Computed values

RPBE//rev-vdW-DF2 gives Ru(Me-amd)2(CO)2 adsorbed on Ru(10-15) precovered with 23.6 B per nm² (1.69 nm² cell, Me-amd: N,N'-dimethylacetamidinate) (remark: the same calculation in rev-vdW-DF2 missed its lab check on clean surfaces; the search may have missed a lower arrangement of the layer) an adsorption energy, with more negative values meaning stronger binding of -1.41 eV.
r2SCAN+rVV10 gives O3 adsorbed on chlorinated α-Al2O3(0001), with 5.1 terminal Cl and 5.1 bridging OH per nm² (coverage 0.73 per nm², intact) (remark: not checked against measurements) an Ead (negative values indicate attraction to the surface) of -0.44 eV.